r²SCAN gives SrBiF5 (C2/c) a mean Sr–neighbor distance (8 nearest neighbors) of 2.584 angstrom. HSE06 gives SrCa3O8 (P2) a mean Sr–neighbor distance (8 nearest neighbors) of 2.510 angstrom and a mean Ca–neighbor distance (8 nearest neighbors) of 2.420 angstrom.